{"formula": "yttrium molybdenum nitride (YMoN3)", "sg": "P2_1/m", "xc": "r²SCAN", "density of states effective mass for electrons [mₑ]": 1.0, "conduction-band effective DOS at 300 K [cm^-3]": 2.6e+19, "energy separation between the two lowest conduction bands [eV]": 0.70, "effective mass of holes [mₑ]": 0.93, "m_h* (DOS) [mₑ]": 2.3, "effective density of states for holes at T = 300 K [cm^-3]": 8.7e+19}